Na5SiAs3 in P2_1/c, #14 / DFT-r2SCAN / lattice contribution to the thermal conductivity along a at 300 K (Boltzmann transport, r2SCAN functional): 0.78 W/(m·K) / b-axis κl at T = 300 K obtained by solving the BTE with the r²SCAN functional: 0.64 W/(m·K) / c-axis phonon thermal conductivity κph at T = 300 K (Boltzmann transport equation, r²SCAN meta-GGA): 0.64 W/(m·K) / Λ at κ_cum/κL = 0.5 (r2SCAN phonon BTE, 300 K): 6.8 nm / mean κ_lat at 300 K with no phonon–isotope scattering (r2SCAN phonon BTE): 0.68 W/(m·K) / four-phonon scattering fraction for heat-carrying modes at 300 K from the Boltzmann transport equation with r2SCAN: 20.0 %
Ge3As2P in C2/m, #12 / r2SCAN+rVV10 / lattice contribution to the thermal conductivity along a at 300 K (Boltzmann transport, r2SCAN functional): 5.94 W/(m·K) / b-axis κl at T = 300 K obtained by solving the BTE with the r²SCAN functional: 33.90 W/(m·K) / c-axis phonon thermal conductivity κph at T = 300 K (Boltzmann transport equation, r²SCAN meta-GGA): 7.94 W/(m·K) / Λ at κ_cum/κL = 0.5 (r2SCAN phonon BTE, 300 K): 95.5 nm / four-phonon scattering fraction for heat-carrying modes at 300 K from the Boltzmann transport equation with r2SCAN: 6.3 % / phonon thermal conductivity κph in the direction where it is highest, from the Boltzmann equation with r2SCAN at 300 K: 33.90 W/(m·K)
chalcopyrite copper aluminum disulfide in I-42d, #122 / DFT-r2SCAN / lattice contribution to the thermal conductivity along a at 300 K (Boltzmann transport, r2SCAN functional): 7.13 W/(m·K) / b-axis κl at T = 300 K obtained by solving the BTE with the r²SCAN functional: 7.13 W/(m·K) / c-axis phonon thermal conductivity κph at T = 300 K (Boltzmann transport equation, r²SCAN meta-GGA): 6.90 W/(m·K) / Λ at κ_cum/κL = 0.5 (r2SCAN phonon BTE, 300 K): 318.9 nm / mean κ_lat at 300 K with no phonon–isotope scattering (r2SCAN phonon BTE): 7.08 W/(m·K) / proportion of the scattering of heat-conducting phonons due to four-phonon processes at 300 K with the r²SCAN meta-GGA: 14.2 %
InAlB2O6 in R-3, #148 / DFT-r2SCAN / lattice contribution to the thermal conductivity along a at 300 K (Boltzmann transport, r2SCAN functional): 20.17 W/(m·K) / b-axis κl at T = 300 K obtained by solving the BTE with the r²SCAN functional: 20.17 W/(m·K) / c-axis phonon thermal conductivity κph at T = 300 K (Boltzmann transport equation, r²SCAN meta-GGA): 16.90 W/(m·K) / Λ at κ_cum/κL = 0.5 (r2SCAN phonon BTE, 300 K): 72.8 nm / mean κ_lat at 300 K with no phonon–isotope scattering (r2SCAN phonon BTE): 19.26 W/(m·K) / four-phonon scattering fraction for heat-carrying modes at 300 K from the Boltzmann transport equation with r2SCAN: 2.8 %
calcium beryllium oxide CaBeO2 in P3_121, #152 / DFT-r2SCAN / lattice contribution to the thermal conductivity along a at 300 K (Boltzmann transport, r2SCAN functional): 8.75 W/(m·K) / b-axis κl at T = 300 K obtained by solving the BTE with the r²SCAN functional: 8.75 W/(m·K) / c-axis phonon thermal conductivity κph at T = 300 K (Boltzmann transport equation, r²SCAN meta-GGA): 10.59 W/(m·K) / Λ at κ_cum/κL = 0.5 (r2SCAN phonon BTE, 300 K): 47.3 nm / mean κ_lat at 300 K with no phonon–isotope scattering (r2SCAN phonon BTE): 9.44 W/(m·K) / four-phonon scattering fraction for heat-carrying modes at 300 K from the Boltzmann transport equation with r2SCAN: 3.8 %
fluorcaphite (SrCa4P3O12F) / DFT-r2SCAN / lattice contribution to the thermal conductivity along a at 300 K (Boltzmann transport, r2SCAN functional): 1.37 W/(m·K) / b-axis κl at T = 300 K obtained by solving the BTE with the r²SCAN functional: 1.37 W/(m·K) / c-axis phonon thermal conductivity κph at T = 300 K (Boltzmann transport equation, r²SCAN meta-GGA): 1.66 W/(m·K) / Λ at κ_cum/κL = 0.5 (r2SCAN phonon BTE, 300 K): 7.6 nm / mean κ_lat at 300 K with no phonon–isotope scattering (r2SCAN phonon BTE): 1.48 W/(m·K) / four-phonon scattering fraction for heat-carrying modes at 300 K from the Boltzmann transport equation with r2SCAN: 22.3 %
double perovskite NbInSr2O6 in P2_1/c, #14 / DFT-r2SCAN / lattice contribution to the thermal conductivity along a at 300 K (Boltzmann transport, r2SCAN functional): 3.64 W/(m·K) / b-axis κl at T = 300 K obtained by solving the BTE with the r²SCAN functional: 3.50 W/(m·K) / c-axis phonon thermal conductivity κph at T = 300 K (Boltzmann transport equation, r²SCAN meta-GGA): 3.67 W/(m·K) / Λ at κ_cum/κL = 0.5 (r2SCAN phonon BTE, 300 K): 24.1 nm / mean κ_lat at 300 K with no phonon–isotope scattering (r2SCAN phonon BTE): 3.64 W/(m·K) / four-phonon scattering fraction for heat-carrying modes at 300 K from the Boltzmann transport equation with r2SCAN: 10.0 %
GaYTeO6 in P-31c, #163 / DFT-r2SCAN / lattice contribution to the thermal conductivity along a at 300 K (Boltzmann transport, r2SCAN functional): 11.61 W/(m·K) / b-axis κl at T = 300 K obtained by solving the BTE with the r²SCAN functional: 11.61 W/(m·K) / c-axis phonon thermal conductivity κph at T = 300 K (Boltzmann transport equation, r²SCAN meta-GGA): 9.14 W/(m·K) / Λ at κ_cum/κL = 0.5 (r2SCAN phonon BTE, 300 K): 54.4 nm / mean κ_lat at 300 K with no phonon–isotope scattering (r2SCAN phonon BTE): 10.87 W/(m·K) / four-phonon scattering fraction for heat-carrying modes at 300 K from the Boltzmann transport equation with r2SCAN: 2.7 %
TiSi2O6 in C2/c, #15 / DFT-r2SCAN / lattice contribution to the thermal conductivity along a at 300 K (Boltzmann transport, r2SCAN functional): 8.96 W/(m·K) / b-axis κl at T = 300 K obtained by solving the BTE with the r²SCAN functional: 8.50 W/(m·K) / c-axis phonon thermal conductivity κph at T = 300 K (Boltzmann transport equation, r²SCAN meta-GGA): 13.63 W/(m·K) / Λ at κ_cum/κL = 0.5 (r2SCAN phonon BTE, 300 K): 30.3 nm / mean κ_lat at 300 K with no phonon–isotope scattering (r2SCAN phonon BTE): 10.40 W/(m·K) / four-phonon scattering fraction for heat-carrying modes at 300 K from the Boltzmann transport equation with r2SCAN: 12.1 %
Ho2C2Te in C2/c / DFT-r2SCAN (remark: without scattering by electrons; metallic, and in good metals electrons carry most of the heat; the lattice part leaves out scattering by electrons, so may be too high) / lattice contribution to the thermal conductivity along a at 300 K (Boltzmann transport, r2SCAN functional): 2.53 W/(m·K) / b-axis κl at T = 300 K obtained by solving the BTE with the r²SCAN functional: 1.85 W/(m·K) / c-axis phonon thermal conductivity κph at T = 300 K (Boltzmann transport equation, r²SCAN meta-GGA): 2.20 W/(m·K) / mean κ_lat at 300 K with no phonon–isotope scattering (r2SCAN phonon BTE): 2.25 W/(m·K) / phonon thermal conductivity κph in the direction where it is highest, from the Boltzmann equation with r2SCAN at 300 K: 2.75 W/(m·K)
silver beryllium tin selenide Ag2BeSnSe4 in I-42m, #121 / DFT-r2SCAN / lattice contribution to the thermal conductivity along a at 300 K (Boltzmann transport, r2SCAN functional): 1.18 W/(m·K) / b-axis κl at T = 300 K obtained by solving the BTE with the r²SCAN functional: 1.18 W/(m·K) / c-axis phonon thermal conductivity κph at T = 300 K (Boltzmann transport equation, r²SCAN meta-GGA): 0.83 W/(m·K) / Λ at κ_cum/κL = 0.5 (r2SCAN phonon BTE, 300 K): 9.8 nm / mean κ_lat at 300 K with no phonon–isotope scattering (r2SCAN phonon BTE): 1.07 W/(m·K) / four-phonon scattering fraction for heat-carrying modes at 300 K from the Boltzmann transport equation with r2SCAN: 29.1 %
YSc3S6 in P21/m / r2SCAN+rVV10 / lattice contribution to the thermal conductivity along a at 300 K (Boltzmann transport, r2SCAN functional): 2.28 W/(m·K) / b-axis κl at T = 300 K obtained by solving the BTE with the r²SCAN functional: 5.49 W/(m·K) / c-axis phonon thermal conductivity κph at T = 300 K (Boltzmann transport equation, r²SCAN meta-GGA): 3.37 W/(m·K) / Λ at κ_cum/κL = 0.5 (r2SCAN phonon BTE, 300 K): 19.3 nm / mean κ_lat at 300 K with no phonon–isotope scattering (r2SCAN phonon BTE): 3.78 W/(m·K) / four-phonon scattering fraction for heat-carrying modes at 300 K from the Boltzmann transport equation with r2SCAN: 4.8 %
YSb3Te6 in P21/m / r2SCAN+rVV10 / lattice contribution to the thermal conductivity along a at 300 K (Boltzmann transport, r2SCAN functional): 0.64 W/(m·K) / b-axis κl at T = 300 K obtained by solving the BTE with the r²SCAN functional: 1.46 W/(m·K) / c-axis phonon thermal conductivity κph at T = 300 K (Boltzmann transport equation, r²SCAN meta-GGA): 0.47 W/(m·K) / Λ at κ_cum/κL = 0.5 (r2SCAN phonon BTE, 300 K): 17.7 nm / mean κ_lat at 300 K with no phonon–isotope scattering (r2SCAN phonon BTE): 0.85 W/(m·K) / four-phonon scattering fraction for heat-carrying modes at 300 K from the Boltzmann transport equation with r2SCAN: 6.4 %
barium strontium oxide BaSr2O3 in P-3m1, #164 / DFT-r2SCAN / lattice contribution to the thermal conductivity along a at 300 K (Boltzmann transport, r2SCAN functional): 4.24 W/(m·K) / b-axis κl at T = 300 K obtained by solving the BTE with the r²SCAN functional: 4.24 W/(m·K) / c-axis phonon thermal conductivity κph at T = 300 K (Boltzmann transport equation, r²SCAN meta-GGA): 4.15 W/(m·K) / Λ at κ_cum/κL = 0.5 (r2SCAN phonon BTE, 300 K): 19.1 nm / mean κ_lat at 300 K with no phonon–isotope scattering (r2SCAN phonon BTE): 4.22 W/(m·K) / four-phonon scattering fraction for heat-carrying modes at 300 K from the Boltzmann transport equation with r2SCAN: 10.5 %
GaAg2BO4 in I-4, #82 / DFT-r2SCAN / lattice contribution to the thermal conductivity along a at 300 K (Boltzmann transport, r2SCAN functional): 1.60 W/(m·K) / b-axis κl at T = 300 K obtained by solving the BTE with the r²SCAN functional: 1.60 W/(m·K) / c-axis phonon thermal conductivity κph at T = 300 K (Boltzmann transport equation, r²SCAN meta-GGA): 1.22 W/(m·K) / Λ at κ_cum/κL = 0.5 (r2SCAN phonon BTE, 300 K): 4.4 nm / mean κ_lat at 300 K with no phonon–isotope scattering (r2SCAN phonon BTE): 1.48 W/(m·K) / four-phonon scattering fraction for heat-carrying modes at 300 K from the Boltzmann transport equation with r2SCAN: 31.6 %
Sr3Si2As4 in C2/c, #15 / DFT-r2SCAN / lattice contribution to the thermal conductivity along a at 300 K (Boltzmann transport, r2SCAN functional): 3.21 W/(m·K) / b-axis κl at T = 300 K obtained by solving the BTE with the r²SCAN functional: 2.66 W/(m·K) / c-axis phonon thermal conductivity κph at T = 300 K (Boltzmann transport equation, r²SCAN meta-GGA): 3.12 W/(m·K) / Λ at κ_cum/κL = 0.5 (r2SCAN phonon BTE, 300 K): 32.7 nm / mean κ_lat at 300 K with no phonon–isotope scattering (r2SCAN phonon BTE): 3.16 W/(m·K) / four-phonon scattering fraction for heat-carrying modes at 300 K from the Boltzmann transport equation with r2SCAN: 8.6 %